DFT results

## Sn₄Cu₂NbZr in No. 8
BEEF-vdW results
remark: doubtful: it includes the strain energy of another functional's geometry
energy relative to the P4mm ordering: -2.065 meV atom⁻¹

## TaNbWMo in Imm2
DFT-LDA results
remark: doubtful: it includes the strain energy of another functional's geometry
energy relative to the P4mm ordering: 1.030 meV atom⁻¹

## Na₂KCsTe₂ in No. 11
r2SCAN meta-GGA results
energy relative to the P4mm ordering: -4.505 meV atom⁻¹

## ZrV2WN2 in Pmma
PET-MAD-S 1.6 (machine-learned potential) results
energy relative to the P4mm ordering: -50.03 meV atom⁻¹